First-principles data

* an O vacancy near the interface of amorphous Al2O3 on SnO(001), 1.5 Å into the amorphous Al2O3 from interface 2, at a site bonded to 3 Al: r²SCAN+rVV10 (remark: one site in one model; one charge is only metastable; a lower structure may be missing; the same calculation in HSE06 missed its lab check) E(+2/+1) − E_V, with E_V of SnO -0.61 eV, E(+2/0) − E_V, with E_V of SnO -0.57 eV